crystal; system; theory; remark; result
hydroxylated monoclinic HfO2(-111), with 2.3 terminal OH and 2.3 bridging OH per nm²; "Cl atom (in C10H10ClHf; bonded to Hf, and to Hf of the surface) of the adsorbed product of the step O-H* + HfCp2Cl2 → O-Hf(C5H5)2Cl* + HCl, coverage 0.76 per nm²"; r²SCAN+rVV10; the product may have lower forms; "r(Cl-Hf) 2.50 Å; adsorbate–substrate bond distance d(Cl–Hf) 2.77 Å; perpendicular height above the outermost heavy atom of the adsorbate-free substrate 1.1 Å"
clean (111) surface of iridium; "Cl atom (in Cl3Hf; bonded to Hf; one of 2 alike) of the adsorbed product of the step HfCl4 → HfCl3* + Cl*, coverage 0.98 × 10¹⁴ cm⁻²"; r²SCAN+rVV10; the product may have lower forms; "r(Cl-Hf) 2.33 Å; perpendicular height above the outermost heavy atom of the adsorbate-free substrate 3.7 Å"
clean (111) surface of aluminum; "Cl atom (bonded to Hf; one of 2 alike) of intact adsorbed HfCl4, coverage 0.91 × 10¹⁴ cm⁻²"; r²SCAN+rVV10; -; "r(Cl-Hf) 2.35 Å; perpendicular height above the outermost heavy atom of the adsorbate-free substrate 3.6 Å"
α-cristobalite SiO₂(101) surface with 4.9 single silanol groups per nm²; "Cl atom (in Cl2H2HfN; bonded to Hf; one of 2 alike) of the adsorbed product of the step O-HfCl3* + NH3 → O-HfCl2(NH2)* + HCl (earlier: HfCl4 binds at O-H and loses Cl as HCl), coverage 0.61 × 10¹⁴ cm⁻²"; r²SCAN+rVV10; the product may have lower forms; "r(Cl-Hf) 2.33 Å; perpendicular height above the outermost heavy atom of the adsorbate-free substrate 2.9 Å"
Mo(110), with half a layer of O in threefold hollows (2×1); Cl atom (bonded to Hf, and to 2 Mo of the surface) of intact adsorbed HfCl4, coverage 0.89 per nm²; r²SCAN+rVV10; at best metastable, as a reacted form is lower; "r(Cl-Hf) 2.57 Å; shortest Cl–Mo_surf bond distance 2.60 Å; d_max(Cl–Mo_surf) 2.89 Å; perpendicular height above the outermost heavy atom of the adsorbate-free substrate 1.3 Å"
clean (101̄0) surface of wurtzite ZnO; "Cl atom (in Cl3Hf; bonded to Hf, and to Zn of the surface; one of 2 alike) of the adsorbed product of the step HfCl4 → HfCl3* + Cl*, coverage 0.75 × 10¹⁴ cm⁻²"; r²SCAN+rVV10; the product may have lower forms; "r(Cl-Hf) 2.50 Å; adsorbate–substrate bond distance d(Cl–Zn) 2.38 Å; perpendicular height above the outermost heavy atom of the adsorbate-free substrate 2.1 Å"
TiN(111), with a full layer of O in the places of the next N, and H on one O in three; "Cl atom (in Cl3Hf; bonded to Hf; one of 3 alike) of the adsorbed product of the step O-H* + HfCl4 → O-HfCl3* + HCl, coverage 1.08 per nm²"; r²SCAN+rVV10; "an idealized termination; the product may have lower forms"; "r(Cl-Hf) 2.34 Å; perpendicular height above the outermost heavy atom of the adsorbate-free substrate 2.7 Å"
Si₃N₄(0001) (β phase, NH₂: 6.0 nm⁻², NH: 6.0 nm⁻²); "Cl atom (in Cl3Hf; bonded to Hf; accepting an H bond from N; one of 2 alike) of the adsorbed product of the step N-H* + HfCl4 → N-HfCl3* + HCl, coverage 0.67 × 10¹⁴ cm⁻²"; r²SCAN+rVV10; the product may have lower forms; "r(Cl-Hf) 2.52 Å; H···acceptor distance of the hydrogen bond accepted from N 2.30 Å; perpendicular height above the outermost heavy atom of the adsorbate-free substrate 2.3 Å"